RhCu<sub>3</sub> (space group Pmmm, #47) was studied in SCAN, where its density of states within about 0.2 eV of the Fermi level equals 0.859 states/eV per atom and its mean Fermi velocity equals 3.412 10⁵ m/s.
Mg<sub>2</sub>Sn<sub>3</sub>S<sub>5</sub> (space group R-3m, #166) was studied in rev-vdW-DF2, where its energy of formation equals -0.9 eV/atom.
silver(I,III) oxide (AgO) (space group P4<sub>2</sub>/mmc, #131) was studied in GGA-PBEsol, where its resistivity times mean free path, ρλ (in the basal plane) equals 21.07 10⁻¹⁶ Ω m² and its resistivity times mean free path, ρλ (along c) equals 12.14 10⁻¹⁶ Ω m².
Within r2SCAN+SOC, PdPt<sub>2</sub>Bi<sub>2</sub> (space group R-3m, #166) (under biaxial strain of +2% in the (0001) plane, other dimensions fixed) is found to have a computed band gap of 0.0 eV.
Within HSE06+D3, Ir<sub>4</sub>SO<sub>3</sub>Cl<sub>4</sub> (space group P3m1, #156) (remark: doubtful: the cell and its end members may not have kept one structure) is found to have an energy of mixing from IrSCl and IrOCl in the P3m1 structure of 8.094 meV/atom.
Within LAK, Ge<sub>2</sub>BiSbSe<sub>5</sub> (space group Cm, #8) (uniaxially strained by +1% along [100], zero transverse strain) is found to have a computed smallest direct gap of 0.454 eV.
hexagonal potassium antimonide was studied in GGA-PBEsol, where its computed smallest direct gap equals 0.459 eV. Experiment gives it a band gap of 1.1 eV (hexagonal, n-type photocathode).
CdZn<sub>3</sub>Se<sub>4</sub> (space group P-4m2, #115) (under biaxial strain of +1.5% in the (110) plane, other dimensions fixed) was studied in HSE06 (remark: without LO-TO splitting), where its top optical phonon equals 224 cm-1.